Calculated properties

formula  symmetry  method  ΔHf [eV per atom]
Rb3Mn2Pd2F12 (rubidium manganese palladium fluoride)  Pmm2, #25  r²SCAN+U  -2.5
MnSnO2  Cc  r²SCAN+U  -1.5